First-principles data

Formula & System & Functional & Remark & IP [eV] \\
\hline
WMoS4 (tungsten molybdenum sulfide) & sheet, on the lattice of WMoSe4 & r²SCAN & - & 5.75 \\
PbPS3 & sheet & LDA & - & 6.23 \\
MoSeTe & sheet & r²SCAN & - & 5.20 \\
HfZrSe4 (hafnium zirconium selenide) & sheet, -1.5% uniaxial strain along a shortest lattice vector & HSE06 & - & 5.87 \\
GeBi2Te4 & sheet, +0.5% uniaxial strain in its plane, at right angles to a shortest lattice vector & PBE & doubtful & 4.63 \\
HfZrS4 (hafnium zirconium sulfide) & sheet & PBEsol & - & 6.33 \\
InGaSe2 & sheet & revTPSS & doubtful & 6.13 \\
Sn2SeS3 & sheet, +0.75% biaxial strain in its plane & PBE & - & 6.58 \\
CuNiO4 (copper nickel oxide) & sheet, +3% biaxial strain in its plane & r²SCAN & - & 8.03 \\
GaSe (gallium selenide) & sheet, +1.5% biaxial strain in its plane & vdW-DF2 & - & 5.94 \\
BiSbTe3 & sheet, +0.5% biaxial strain in its plane & PBE0@PBE & doubtful & 5.63 \\
La2GeBr2 & sheet, +1.6% biaxial strain in its plane & r²SCAN & - & 4.91 \\
InGaSSe & sheet & LDA & doubtful & 5.77 \\
HfSeO & sheet & HSE06@PBE & doubtful & 3.90 \\
WMoSe4 (tungsten molybdenum selenide) & sheet, +2% biaxial strain in its plane & PBEsol & - & 5.43 \\
CdMnCl4 & sheet, +1.2% biaxial strain in its plane & HSE06 & - & 7.88 \\
MoSSe & sheet, +2% biaxial strain in its plane & PBE+SOC & doubtful & 5.20 \\
GeBiSbTe4 & sheet, +1.2% biaxial strain in its plane & PBE & doubtful & 5.29 \\
Cd2SSe & sheet & LDA & doubtful & 5.06 \\
GeSSe & sheet, on the lattice of SnSSe & PBEsol & doubtful & 6.69 \\
Ge2SSe & sheet & WC & - & 4.55 \\
Bi2SbAsSe3Te3 & sheet, +1% biaxial strain in its plane & PBE & doubtful & 5.50 \\
BiSbI6 & sheet & PBEsol & - & 6.22 \\
GeBiSbS4 & sheet & WC & doubtful & 5.19 \\